formula & space group & theory & remark & formation energy per atom [eV atom⁻¹] \\
\hline
orthorhombic HfFeGa2 & #63 & GAM & doubtful: it includes the strain energy of another functional's geometry & -0.35 \\